Calculations on a (11-20) slab of NbCrCN (R3m) (d_slab = 7.6 Å) with HSE06 (remark: doubtful) yield a WF of 3.67 eV.